Simulation summary

compound	symmetry	case	functional	remark	result	expt.
GdP2Y	R-3m	-	GGA-PBE	-	formation energy per atom -1.6 eV atom⁻¹	-
GaAlN2	P3m1	+2.25% shear strain between [11-20] and [1-100]	LDA	-	calculated smallest valence-to-conduction band gap at the same k-point 2.977 eV	-
LaO6Sc2Y	P-3m1	biaxially strained by +2% in the (10-10) plane	LDA	-	conduction-band effective mass 0.95 mₑ	-
AlCuTe2	P3m1	-	B3PW91	-	calculated energy gap 0.0 eV	AlCuTe2 (I-42d): band gap 2.06 eV (approximate)
NbO6Sr2Ti	I4/m	-	GGA-PBE	-	N(E) within ~0.2 eV of EF 0.226 states/eV per atom	-
ordered Zr0.5Ti0.5Cl3	P-31m	-	PET-OMat-S (machine-learned potential)	doubtful: it includes the strain energy of another functional's geometry	formation energy per atom -1.9 eV atom⁻¹	-
InNa3Se2	Pmmm	at 1 GPa	WC	-	calculated energy gap 0.0 eV	-
PtAg2	Fm-3m	-	r²SCAN	-	density 11.39 g/cm3; mean distance to the closest neighbouring atom 2.689 Å; cell parameter a 6.211 Å; ⟨d⟩ from the Ag site to its 4 NNs 2.689 Å	-